Simulation summary

We ran PBE on Al3AsSb2 [P3m1, no. 156] and found that its calculated minimum direct energy gap is 0.314 eV.
When Si2CO6 [C2, no. 5] (-1.5% biaxial strain in the (001) plane) is calculated with PBE0@PBE, the calculated minimum direct energy gap is 9.530 eV.